Task: estimate the optB88-vdW//rev-vdW-DF2 result for H loss from adsorbed H2O to give OH* and H* on Ir(111) after preadsorption of 1.9 C5H5 per nm² (1.61 nm² of surface per periodic cell) (remark: not checked against measurements; the layer rearranges into a lower form than its reference; the layer has a lower arrangement that the search missed).
Answer: reaction energy for separately adsorbed reactants and products -0.02 eV

Q: What does rev-vdW-DF2 give for the reaction Rh(acac)(cod)* + O* → Rh(cyclo[CCH2CH2CHCHCH2CH2CH])(acac)* + OH* on Rh(211) (acac: acetylacetonate, cod: 1,5-cyclooctadiene) (remark: this method puts whole depositions too far uphill; an adsorbate's ring lies on the surface, and has nearly left its metal)?
A: The reaction energy for separately adsorbed reactants and products is -0.55 eV.